According to DD-PBE0 on HSE06 geometries, the Zn_Al–O_N complex in wurtzite AlN (charge +1, spin 1/2, about Cs symmetry, nucleus: Al with 4 N at 1.87 to 1.91 Å, 1.91 Å from the atom with the most spin, mean of 2 alike) has an e²qQ/h of ²⁷Al of 4.60 MHz and a net spin within the atom's Voronoi cell of -0.004 electrons.
At the PBEsol on HSE06 geometries level, the V_O–V_O complex in theta-Al₂O₃ (charge +1, spin 1/2, on the O site with 3 Al at a mean 1.83 Å and the O site with 3 Al at a mean 1.79 Å, about C1 symmetry, nucleus: Al with 2 O at 1.78 to 1.81 Å, with the most spin) (remark: this charge is never the stable one; the sign means little, as η is near 1) shows an e²qQ/h of ²⁷Al of 16.0 MHz.